When Hf2 Sc8 Zr1(1 1 0) surface (space group P$\bar{1}$) (8.6 Å film) is calculated with DFT-r2SCAN, the work function is 3.09 eV.
When C1 Sc6 Si2(1 1 1) surface (space group Fm$\bar{3}$m) (20.0 Å film) is calculated with DFT-HSE06, the work function is 3.73 eV.
When an ultrathin sheet of MnGa$_{2}$S$_{4}$ (manganese thiogallate) (space group R3m) (1 layer) is calculated with DFT-r2SCAN (remark: doubtful), the work function is 6.03 eV.
When Nb1 Pt1 Si1(0 0 1) surface (space group Pnma) (7.4 Å film) is calculated with HSE12, the work function is 4.53 eV.
When Ca3 Cu1 Pd1(0 1 0) surface (space group P2$_{1}$/m) (4.2 Å film) is calculated with r2SCAN+SOC, the work function is 2.69 eV.
We ran DFT-r2SCAN on substitutional In on the Hf site (In$_{Hf}$) (site 2 of 2) in a sheet of ordered Hf$_{0.6}$Ti$_{0.4}$Se$_{2}$ (1 in 6) and found that its work function is 6.01 eV.
When Au5 Hf1(1 0 0) surface (space group Cmmm) (13.0 Å film) is calculated with DFT-HSE06, the work function is 4.82 eV.
We ran r2SCAN+rVV10 on Ga1 Ni1 V1(1 1 0) surface (space group I4mm) (7.5 Å film) and found that its work function is 4.57 eV.
When Hf1 Ir2 Sc2(11$\bar{2}$0) surface (space group P$\bar{3}$m1) (6.7 Å film) is calculated with optB88-vdW, the work function is 4.02 eV.
We ran DFT-r2SCAN on Co3 Ni1(10$\bar{1}$0) surface (space group P6$_{3}$/mmc) (8.5 Å film) and found that its work function is 4.80 eV.
We ran DFT-r2SCAN on Ge6 Ta2 W1(0 0 1) surface (space group C222) (13.4 Å film) and found that its work function is 4.30 eV.
We ran DFT-HSE06 on a (010) film of Zr2O (about 8 Å thick, with Hf for the outermost Zr) and found that its work function is 3.92 eV.